compound	space group	method	result
La4Pt3Ag	Pmm2	r2SCAN	calculated E_gap 0.0 eV
BaNiSn2	R-3m	r2SCAN	nearest-neighbour bond length d(Ni–Sn) 2.67 Å; nearest-neighbour bond length d(Ba–Sn) 3.50 Å
Sc2CHF	P3m1	r2SCAN	electron eff. mass (ab plane) 0.70 m_e; electron effective mass along the c axis 12 m_e
InTa2Te4	Imm2	r2SCAN+rVV10	Te 5s-band center vs. EF (occupied states) -11.54 eV; number of electrons in occupied 5p states per Te atom 4.2; Te 5p-band center vs. EF (occupied states) -3.18 eV
Zn(AsF6)2	P-1	HSE06	calculated minimum direct band gap 7.14 eV; calculated band gap with SOC 7.03 eV
NaAcOCl2	P4/nmm	r2SCAN	nearest-neighbour bond length d(Ac–O) 2.46 Å; nearest-neighbour bond length d(Na–Cl) 2.67 Å
Nb14InSn	Cmmm	r2SCAN	formation energy -0.1 eV/atom
CaN2	C2/c	r2SCAN	net magnetic moment μ 0.0 μB per atom
Sr3Ag2Bi4	C2/m	r2SCAN+rVV10	cell volume per atom 31 Å^3/atom
Y3Cu4Al7	C2/m	r2SCAN	colour parameter L* 79; a* coordinate in CIELAB color space 1; CIE b* 7; chroma C* 7
KSeO2F	P21/m	r2SCAN	elastic shear modulus 11.1 GPa; modulus of elasticity 28.3 GPa; Poisson's ratio 0.27; calculated density 3.06 g/cc; inverse volume compressibility 19.8 GPa; Ranganathan–Ostoja-Starzewski anisotropy index 0.89
Na2ZrMo3O12	C2/c	r2SCAN	modulus of the zirconium nuclear quadrupole coupling e²Qq/h 15.0 MHz; highest zero-field quadrupole resonance frequency of the Zr nuclei 4.47 MHz
Rb2CrBrCl3	Aea2	r2SCAN+U+rVV10	m*_DOS (electrons) 4.7 m_e; effective conduction band density of states (300 K) 2.6e+20 cm^-3; spacing of the two lowest conduction bands in the spin channel of the CBM 0.00 eV; energy separation to the opposite-spin conduction band minimum 1.88 eV; mh 1.5 m_e; hole density-of-states effective mass 4.8 m_e
Ba8RhIn2	C2/m	r2SCAN	plasma frequency 1.37 eV; root-mean-square Fermi velocity 2.04 ×10⁵ m/s; product of resistivity and mean free path 60.0 ×10⁻¹⁶ Ω m²; smallest intraband plasma frequency 0.99 eV; plasma frequency along the direction where it is highest 1.62 eV; ρ × λ (best axis) 44.9 ×10⁻¹⁶ Ω m²
Tl3AsS4 fangite	-	r2SCAN+rVV10	number of electrons in occupied 6s states per Tl atom 1.9; band center ε_6s − E_VBM of occupied Tl states -4.07 eV; number of electrons in occupied 6p states per Tl atom 0.9; number of electrons in occupied 4s states per As atom 1.4; band center ε_4s − E_VBM of occupied As states -13.00 eV; number of electrons in occupied 4p states per As atom 2.7
CaAg2GaAl	Imm2	r2SCAN	electronic density of states at the Fermi level N(EF) 0.51 per eV per atom